First-principles data

Formula	Symmetry	Method	Result
tetragonal La₂Ir₃CuGa₄	No. 115	r2SCAN+SOC	density of states within about 0.2 eV of the Fermi energy 0.675 states/eV per atom
monoclinic CdMg₄Se₃Te₂	No. 8	r2SCAN	transverse sound velocity v_t of the polycrystalline aggregate 1.992 km s⁻¹; Debye temperature (elastic) 215.8 K
hexagonal Na₃Sc₃Ga₂N₆	No. 174	SevenNet-l3i5 (machine-learned potential)	Hill-averaged shear modulus G_H 43.25 GPa; E_Hill 109.9 GPa; C11 111.3 GPa; C12 40.21 GPa; C13 62.44 GPa; C33 215.8 GPa
tetragonal Rb₂MgBr₂Cl₂	No. 139	PET-MAD-S 1.6 (machine-learned potential)	C44 6.89 GPa; isotropic Poisson ratio (VRH) 0.274; longitudinal acoustic velocity (polycrystalline average) 3.336 km s⁻¹; transverse sound velocity v_t of the polycrystalline aggregate 1.861 km s⁻¹; Debye temperature (elastic) 196.8 K